DFT results

| Formula | System | Theory | Remark | E_b (positive if bound) vs. interstitial H 5.0 Å into amorphous SiO₂, E_F at the valence band maximum of amorphous InGaZnO₄ [eV] |
|---|---|---|---|---|
| B substituting for Si together with added H near the amorphous SiO₂/amorphous InGaZnO₄ interface (structural model 2) | distance from interface 1 into the amorphous SiO₂: 3.0 Å | r2SCAN | one site in one model; not checked against measurements | 1.76 |